{"formula": "RbTl4AgO2S", "sg": "P4/mmm, tetragonal", "xc": "HSE06", "remark": "doubtful: it includes the strain energy of another functional's geometry", "enthalpy of mixing ΔH_mix from the P4/mmm end members Rb5AgO2S and Tl5AgO2S [meV/atom]": -1.620}